DFT results

Crystal & Symmetry & System & Method & Remark & Result \\
\hline
α-quartz SiO$_{2}$ & P3$_{2}$21 & complex of a magnesium-for-silicon substitution and lithium at an interstitial site, total magnetization (μB): 2 for q = +1, 1 for q = 0 & DD-r2SCAN & the spin is unsure & offset ΔQ of the potential energy curve minima for charge states +1 and 0 2.09 amu^½ Å; max. atomic displacement, +1/0 0.17 Å \\
bixbyite In$_{2}$O$_{3}$ & Ia$\bar{3}$ & complex of a gallium-for-indium substitution and a missing indium atom, first In site 6-coordinate by O, mean 2.19 Å, second In site 6-coordinate by O, mean 2.19 Å, spin-only moments 2 μB (charge +1) and 1 μB (charge 0) & DFT-HSE06 & the same atoms are lower as another defect & offset ΔQ of the potential energy curve minima for charge states +1 and 0 2.94 amu^½ Å; max. atomic displacement, +1/0 0.17 Å \\
GaP & - & iridium-for-gallium substitution, total magnetization (μB): 3 for q = -1, 2 for q = -2 & DFT-HSE06 & the spin is unsure & offset ΔQ of the potential energy curve minima for charge states -1 and -2 2.74 amu^½ Å; max. atomic displacement, -1/-2 0.14 Å \\
Si & - & substitutional cadmium impurity, total magnetization (μB): 3 for q = +1, 2 for q = 0 & HISS & the spin is unsure & offset ΔQ of the potential energy curve minima for charge states +1 and 0 1.54 amu^½ Å; max. atomic displacement, +1/0 0.10 Å \\
monoclinic HfO$_{2}$ & - & complex of a missing hafnium atom and hydrogen at an interstitial site, μ$_{tot}$(q = +1) = 0 μB, μ$_{tot}$(q = 0) = 1 μB, q = +1 in a metastable atomic configuration & DFT-HSE06 & may be a broken-symmetry spin state & offset ΔQ of the potential energy curve minima for charge states +1 and 0 3.18 amu^½ Å; max. atomic displacement, +1/0 0.14 Å \\
α-Al$_{2}$O$_{3}$ & - & cobalt-for-aluminum substitution, μ$_{tot}$(q = 0) = 0 μB, μ$_{tot}$(q = -1) = 1 μB, q = -1 in a metastable atomic configuration & DFT-r2SCAN & a lower electronic state was found & offset ΔQ of the potential energy curve minima for charge states 0 and -1 1.42 amu^½ Å; max. atomic displacement, 0/-1 0.12 Å \\
β-Si$_{3}$N$_{4}$ & - & complex of antisite silicon on the nitrogen sublattice and hydrogen at an interstitial site, 3-fold Si-coordinated N site, mean distance 1.74 Å, total magnetic moment 0 μB for q = +2 and 1 μB for q = +1, metastable configuration for q = +2 & HISS & one charge is never the lowest (negative U); the pair isn't bound at some charges & offset ΔQ of the potential energy curve minima for charge states +2 and +1 2.98 amu^½ Å; max. atomic displacement, +2/+1 0.37 Å \\
4H-SiC & P6$_{3}$mc & complex of a fluorine-for-carbon substitution and a missing carbon atom, C h site and C k site, spin polarization 0 μB at q=+1, 1 μB at q=0, metastable atomic arrangement at q=0 & DD-r2SCAN & it has rearranged away from the named sites & offset ΔQ of the potential energy curve minima for charge states +1 and 0 1.33 amu^½ Å; max. atomic displacement, +1/0 0.14 Å \\
2H-WSe2 & P63/mmc & vacancy of W, net spin 2 μB at charge 0 and 3 μB at charge -1, in a metastable form at charge 0 & DFT-HSE06 & the spin is unsure & offset ΔQ of the potential energy curve minima for charge states 0 and -1 3.95 amu^½ Å; max. atomic displacement, 0/-1 0.17 Å \\
2H-WS$_{2}$ & - & chlorine-for-sulfur substitution, total magnetization (μB): 0 for q = +1, 1 for q = 0 & DD-r2SCAN & - & offset ΔQ of the potential energy curve minima for charge states +1 and 0 2.37 amu^½ Å; max. atomic displacement, +1/0 0.22 Å \\
Ge & - & phosphorus–vacancy pair, total magnetization (μB): 1 for q = 0, 0 for q = -1 & DFT-HSE06 & the spin is unsure; depends on the cell's size & offset ΔQ of the potential energy curve minima for charge states 0 and -1 2.85 amu^½ Å; max. atomic displacement, 0/-1 0.23 Å \\
anatase TiO$_{2}$ & I4$_{1}$/amd & manganese-for-titanium substitution, total magnetization (μB): 2 for q = +1, 3 for q = 0 & DFT-r2SCAN & the same atoms are lower as another defect; the spin is unsure; may be a broken-symmetry spin state & offset ΔQ of the potential energy curve minima for charge states +1 and 0 2.00 amu^½ Å; max. atomic displacement, +1/0 0.20 Å \\
BN & F-43m & Mg on B's site, net spin 1 μB at charge 0 and 0 μB at charge -1 & DD-r2SCAN & - & offset ΔQ of the potential energy curve minima for charge states 0 and -1 0.52 amu^½ Å; max. atomic displacement, 0/-1 0.08 Å \\
ZrHfO$_{4}$ & Pc & oxygen divacancy, O site with Hf×2, Zr×1 at ⟨d⟩ = 2.11 Å plus O site with Hf×2, Zr×2 at ⟨d⟩ = 2.19 Å, spin moment 1 μB at q = -1, 0 μB at q = -2, metastable configuration for q = -1 & DFT-HSE06 & one charge is never the lowest (negative U) & offset ΔQ of the potential energy curve minima for charge states -1 and -2 5.03 amu^½ Å; max. atomic displacement, -1/-2 0.45 Å \\
AlN & - & complex of a silicon-for-aluminum substitution and a missing aluminum atom, total magnetization (μB): 2 for q = 0, 1 for q = -1 & DD-r2SCAN & - & offset ΔQ of the potential energy curve minima for charge states 0 and -1 1.23 amu^½ Å; max. atomic displacement, 0/-1 0.12 Å \\
tetragonal HfSiO$_{4}$ & I4$_{1}$/amd & tin-for-hafnium substitution, total magnetization (μB): 1 for q = +1, 0 for q = 0 & DFT-HSE06 & - & offset ΔQ of the potential energy curve minima for charge states +1 and 0 3.43 amu^½ Å; max. atomic displacement, +1/0 0.41 Å \\